Calculated properties

compound, system, functional, remark, "log₁₀ of the ratio of uptake rates, H-terminated SiGe to Si3N4, at 550 °C"
"Si0.5Ge0.5(100)-(2×1), with one H on each dimer atom versus amorphous Si3N4 with 4.3 NH2 and 4.3 NH per nm²", "initial uptake of MoF6 with no inhibitor, precursor at 10 Pa", transition-state theory on rev-vdW-DF2//r2SCAN+rVV10 (no better than guessing on published processes), "this method missed its lab check on sticking probabilities; first steps on ideal surfaces, not a film's selectivity; one patch of a glass that a learned potential made; the slab has a lower form; this approach missed its lab check on selectivity; uptake on H-terminated SiGe may be too high", -3.8